Simulation summary

Task: estimate the PET-OMat-S (machine-learned potential) result for a neutral Y vacancy (site 2 of 2) in Y3Pd12Ag in P4/mmm (32-atom cell, from the pure elements).
Answer: formation energy E_f 5.0 eV

Task: estimate the AM05 result for a neutral vacancy on the arsenic sublattice (V(As)) (site 3 of 5) in In₇GaP₃As₅ in P1 (supercell size: 32 atoms, reference: pure elements) (remark: doubtful: it includes the strain energy of another functional's geometry).
Answer: formation energy E_f 2.4 eV